Crystal & Symmetry & Method & Remark & Highest zone-center phonon frequency [cm-1] \\
\hline
rhombohedral Ga₃Al₂As₄Sb & R3m & PET-MAD-S 1.6 (machine-learned potential) & without LO-TO splitting & 372 \\
Bh CoPt & - & PBEsol & without LO-TO splitting & 258 \\
trigonal HfTa₂C₃ & P3̄m1 & PBEsol & without LO-TO splitting & 667 \\
tetragonal Ti₂ZrCN₂ & I4mm & PET-OMat-S (machine-learned potential) & without LO-TO splitting & 643 \\
monoclinic Hg₄S₂SeTe & Cm & PBEsol & without LO-TO splitting & 254 \\
orthorhombic Pt₂GeSi & Pmn2₁ & PET-OMat-S (machine-learned potential) & without LO-TO splitting & 385 \\
TiCoNi2Al2 & P3m1 & EAM (force field) & without LO-TO splitting & 286 \\
rhombohedral BiSbSe₃ & R3m & PET-OMAD-S+D3(BJ) (machine-learned potential) & without LO-TO splitting & 200 \\